Simulation summary

rev-vdW-DF2 run on substitutional Nb at a site 4.4 Å below the Mo(110) surface finished: height of Nb above the clean surface's top atoms = -4.36 Å, displacement of Nb from the lattice site = 0.01 Å, distance from Nb to the nearest Mo = 2.74 Å, Bader charge of Nb = 0.57 e, largest displacement of a host atom = 0.03 Å